Calculated properties

Crystal & Symmetry & Case & Functional & P-wave modulus M as provided to AMSET [GPa] \\
\hline
CuGa$_{3}$P$_{2}$Se$_{2}$ & #115 & - & strained cells' stresses (r2SCAN) & 137 \\
Tl2MgSnTe4 & I-42m & - & strained cells' stresses (r2SCAN+rVV10) & 46 \\
ZnAlPSe & #160 & - & strained cells' stresses (r2SCAN+rVV10) & 134 \\
Cs$_{2}$Te & #62 & - & strained cells' stresses (r2SCAN) & 16 \\
CsBi$_{5}$S$_{8}$ & #12 & - & strained cells' stresses (r2SCAN+rVV10) & 56 \\
ordered MgSn$_{0.5}$Ge$_{0.5}$N$_{2}$ & #7 & temperature: 300, bands: hse06, carriers: electrons, doping: 19 & strained cells' stresses (r2SCAN) & 250 \\
HgCd$_{2}$Se$_{3}$ & #9 & - & strained cells' stresses (r2SCAN+rVV10) & 72 \\
NaCl-type MgSe & - & - & strained cells' stresses (r2SCAN) & 128 \\
La3Au3Sb4 & I-43d & - & strained cells' stresses (r2SCAN) & 131 \\
BeSnSb2 & I-42d & - & strained cells' stresses (r2SCAN+rVV10) & 100 \\
Zn2BeO3 & Imm2 & - & strained cells' stresses (r2SCAN+rVV10) & 257 \\
chalcopyrite AgGaTe$_{2}$ & - & - & strained cells' stresses (r2SCAN) & 70 \\
ZnIn2SnP4 & I-4 & temperature: 600, carriers: electrons, doping: 19 & strained cells' stresses (r2SCAN+rVV10) & 124 \\
CsTeSe$_{3}$ & #14 & - & strained cells' stresses (r2SCAN+rVV10) & 30 \\
TlSbP2S6 & P21 & - & strained cells' stresses (r2SCAN+rVV10) & 36 \\
ordered Ga$_{0.2}$Al$_{0.8}$Sb & #44 & - & strained cells' stresses (r2SCAN+rVV10) & 101 \\
HgSiN$_{2}$ & #33 & - & strained cells' stresses (r2SCAN) & 306 \\
ordered Ge$_{0.5}$Si$_{0.5}$O$_{2}$ & #82 & - & strained cells' stresses (r2SCAN) & 59 \\
Ba$_{3}$BiBO$_{3}$ & #194 & temperature: 900, bands: hse06, carriers: holes, doping: 19 & strained cells' stresses (r2SCAN+rVV10) & 87 \\
K$_{2}$AgTaTe$_{4}$ & #70 & - & strained cells' stresses (r2SCAN+rVV10) & 26 \\
Sr$_{4}$SbI$_{5}$ & #12 & - & strained cells' stresses (r2SCAN+rVV10) & 31 \\
CdGeAsP & #24 & - & strained cells' stresses (r2SCAN) & 114 \\
zinc-blende BePo & - & temperature: 600, bands: hse06, carriers: holes, doping: 19 & strained cells' stresses (r2SCAN) & 97 \\
Zn$_{3}$BeTe$_{4}$ & #215 & - & strained cells' stresses (r2SCAN+rVV10) & 92 \\
Ga$_{4}$Se$_{3}$ & #58 & - & strained cells' stresses (r2SCAN+rVV10) & 72 \\
CuAlTeSe & #9 & - & strained cells' stresses (r2SCAN) & 102 \\
Ba$_{3}$In$_{2}$P$_{4}$ & #15 & - & strained cells' stresses (r2SCAN+rVV10) & 78 \\
CuMg$_{2}$InSe$_{4}$ & #121 & temperature: 600, bands: hse06, carriers: holes, doping: 19 & strained cells' stresses (r2SCAN+rVV10) & 82 \\
Mg$_{2}$InPN$_{4}$ & #31 & - & strained cells' stresses (r2SCAN) & 272 \\
CaSn$_{2}$O$_{3}$ & #62 & - & strained cells' stresses (r2SCAN) & 77 \\
Mg2Cd3TeS4 & Cmc21 & temperature: 900, bands: hse06, carriers: electrons, doping: 19 & strained cells' stresses (r2SCAN) & 78 \\
CuCdGaS$_{3}$ & #8 & - & strained cells' stresses (r2SCAN+rVV10) & 114 \\